Simulation summary

In3AlSb2As2 (space group R3m), +2.4% biaxial strain in the (0001) plane
functional: BEEF-vdW
density of states within about 0.2 eV of the Fermi energy: 0.051 states/eV per atom
strain energy per atom: 9.491 meV/atom
average of the two in-plane principal stresses (tension taken as positive): 1.907 GPa

V2AlC MAX phase (space group P63/mmc)
functional: r2SCAN+rVV10
density of states within about 0.2 eV of the Fermi energy: 0.537 states/eV per atom

1T-MnSe2 (space group P-3m1, No. 164), +2.25% biaxial strain parallel to (0001)
functional: optB86b-vdW
density of states within about 0.2 eV of the Fermi energy: 0.613 states/eV per atom
mean Fermi velocity ⟨vF⟩: 2.763 10⁵ m/s
spin polarisation of the electronic states near the Fermi level: -25.72 %
largest on-site spin moment: 2.923 μB
strain energy per atom: 3.765 meV/atom
average of the two in-plane principal stresses (tension taken as positive): 1.351 GPa
measured: unstrained MnSe2 (cubic, Pa-3): ordered moment 5 μB (for Mn, 4.2 K)

LaYCo (space group Immm, No. 71), +0.8% uniaxial strain parallel to [100]
functional: r2SCAN+rVV10
density of states within about 0.2 eV of the Fermi energy: 0.832 states/eV per atom
strain energy per atom: 0.411 meV/atom
σ (uniaxial, tension positive): 0.591 GPa

BaInN (space group P4/nmm, No. 129)
functional: DFT-r2SCAN
density of states within about 0.2 eV of the Fermi energy: 0.249 states/eV per atom

NbMoAl6 (space group P4/mmm, No. 123)
functional: SOGGA
density of states within about 0.2 eV of the Fermi energy: 0.494 states/eV per atom

TaZr2CN2 (space group Imm2)
functional: r2SCAN+rVV10
density of states within about 0.2 eV of the Fermi energy: 0.300 states/eV per atom

Pt2MgGa (space group P4/mmm, No. 123)
functional: AM05
density of states within about 0.2 eV of the Fermi energy: 0.289 states/eV per atom
mean Fermi velocity ⟨vF⟩: 7.445 10⁵ m/s

InAl5 (space group P4/mmm)
functional: DFT-HSE06
density of states within about 0.2 eV of the Fermi energy: 0.338 states/eV per atom

Y2RuSi2 (space group P4/mbm, No. 127)
functional: DFT-r2SCAN
density of states within about 0.2 eV of the Fermi energy: 0.492 states/eV per atom

ordered Sn0.5Ge0.5 (space group C2/m, No. 12), under an applied pressure of 2 GPa
functional: DFT-r2SCAN
density of states within about 0.2 eV of the Fermi energy: 0.009 states/eV per atom

BaSrF2 (space group R-3m), -1.5% biaxial strain in the (0001) plane
functional: BLYP
density of states within about 0.2 eV of the Fermi energy: 0.267 states/eV per atom
mean Fermi velocity ⟨vF⟩: 2.709 10⁵ m/s
strain energy per atom: 2.955 meV/atom
average of the two in-plane principal stresses (tension taken as positive): -1.060 GPa